Simulation summary

transition-state theory on optB88-vdW//r2SCAN+rVV10 run on β-Si3N4(0001) with 6.0 OH/nm² and 6.0 NH/nm², reaction O-H* + Ru(EtCp)2 → O-Ru(EtCp)* + EtCpH (Ru(EtCp)2 = bis(ethylcyclopentadienyl)ruthenium) at a full inhibitor layer of (dimethylamino)trimethylsilane (bound by SiMe3(NMe2) + H* → SiC3H9* + C2H7N; 2.0 per nm²), 1.50 nm² periodic slab, gas held at 10 Pa (remark: not checked against measurements; an unconfirmed saddle; the slab has a lower form; with estimated vibrations) finished: activation energy for reaction out of the adsorbed state from the Arrhenius equation at 250 °C = 3.27 eV, log k (base 10, k in s⁻¹) for the surface reaction from the adsorbed state at 250 °C = -18.3, base-10 logarithm of the reverse rate coefficient in s⁻¹ at 250 °C = 10.8, log10 of the reactive sticking probability at 250 °C = -29.5
transition-state theory on r2SCAN+rVV10 run on amorphous SiO2 surface with an OH density of 4.1 nm⁻², reaction O-H* + Ru(EtCp)(dmpd) → O-Ru(EtCp)* + Hdmpd (Ru(EtCp)(dmpd) = (2,4-dimethylpentadienyl)(ethylcyclopentadienyl)ruthenium) at a full inhibitor layer of trimethoxy(propyl)silane (bound by Si(nPr)(OMe)3 + H* → SiC5H13O2* + CH4O; 2.8 per nm²), less one molecule per cell,, 1.45 nm² periodic slab, gas held at 10 Pa (remark: not checked against measurements; one patch of a glass that a learned potential made; the slab has a lower form; with estimated vibrations) finished: activation energy for reaction out of the adsorbed state from the Arrhenius equation at 250 °C = 1.04 eV, log10(A / s⁻¹) for the reaction from the adsorbed state at 250 °C = 12.6, log k (base 10, k in s⁻¹) for the surface reaction from the adsorbed state at 250 °C = 2.6, base-10 logarithm of the reverse rate coefficient in s⁻¹ at 250 °C = 11.3, Arrhenius activation energy for desorption of the gaseous product at 250 °C = 1.31 eV, log10 of the pre-exponential of the product desorption step in s⁻¹ at 250 °C = 19.6